Computed values

PbO-type iron telluride by DFT-LDA -> average DOS within approximately ±0.2 eV of the Fermi level 0.669 states/eV per atom, average Fermi velocity 3.264 10⁵ m/s, spin polarization near EF 28.80 %, max. atomic spin moment ms 2.354 μ_B [lab value: ordered moment = 2 μB (for Fe, approximate, slightly off-stoichiometric)]
face-centered cubic magnesium, (311) face, 6.8 Å thick film by r²SCAN -> average DOS within approximately ±0.2 eV of the Fermi level 0.491 states/eV per atom
HfTiSi₂ [#11] by GGA-PBE -> average DOS within approximately ±0.2 eV of the Fermi level 0.283 states/eV per atom
PtNiSi₂ [#31] by WC -> average DOS within approximately ±0.2 eV of the Fermi level 0.282 states/eV per atom
TaNb₃ [#225], (110) face, 11.6 Å thick film by DFT-LDA (remark: doubtful) -> average DOS within approximately ±0.2 eV of the Fermi level 1.325 states/eV per atom
L12 Fe₃Pt [#221], (111) face, 8.5 Å thick film by GGA-PBEsol -> average DOS within approximately ±0.2 eV of the Fermi level 1.213 states/eV per atom, spin polarization near EF -64.78 %, max. atomic spin moment ms 2.768 μ_B
SnPtSe₄ [#10] by DFT-LDA (remark: doubtful) -> average DOS within approximately ±0.2 eV of the Fermi level 0.105 states/eV per atom
Fe₃Ni₂ [#71], (001) face, 6.7 Å thick film by GGA-PBE -> average DOS within approximately ±0.2 eV of the Fermi level 1.008 states/eV per atom, spin polarization near EF -65.85 %, max. atomic spin moment ms 2.668 μ_B
MgNi₂Ga [#225], (110) face, 8.3 Å thick film by r2SCAN+rVV10 -> average DOS within approximately ±0.2 eV of the Fermi level 0.478 states/eV per atom
molybdenum tetraboride [#71] by DFT-LDA -> average DOS within approximately ±0.2 eV of the Fermi level 0.084 states/eV per atom
AuSn₄, film with its surfaces parallel to the (001) planes, approximately 10 Å thick by revPBE -> average DOS within approximately ±0.2 eV of the Fermi level 0.471 states/eV per atom
TiGeSi [#13], (001) face, 4.3 Å thick film by r²SCAN -> average DOS within approximately ±0.2 eV of the Fermi level 0.698 states/eV per atom
MnP-type nickel monosilicide [#62] by GGA-PBE -> average DOS within approximately ±0.2 eV of the Fermi level 0.257 states/eV per atom
MoAlB MAB phase [Cmcm], (001) surface, 6.2 Å film by GGA-PBE -> average DOS within approximately ±0.2 eV of the Fermi level 0.676 states/eV per atom
GaSn [#119], (100) face, 11.1 Å thick film by DFT-LDA -> average DOS within approximately ±0.2 eV of the Fermi level 0.509 states/eV per atom
Fe4Co [R-3m], (10-11) surface, 6.2 Å film by GGA-PBE (remark: doubtful) -> average DOS within approximately ±0.2 eV of the Fermi level 2.220 states/eV per atom